First-principles data

When tetragonal Pb3HfZr2O9 (P4/mmm) (10 GPa) is calculated with PET-OMat-S (machine-learned potential), the volume is 13.8 Å^3/atom.
We ran DFT-PBE on tetragonal Sr2ZrRuO6 (P4/mmm) and found that its spin polarization near EF is -59.09 %.
When trigonal Ga4TeSeS2 (P3m1) is calculated with PBE+D3(BJ), the Voigt–Reuss–Hill shear modulus is 19.66 GPa, the modulus of elasticity (Hill average) is 48.89 GPa, the C11 is 92.55 GPa, the C12 is 24.18 GPa and the C13 is 11.21 GPa.
When Ga5AlP6 (P3m1) (+1% biaxial strain in the (0001) plane) is calculated with HSE06@PBE, the calculated smallest direct gap is 1.958 eV.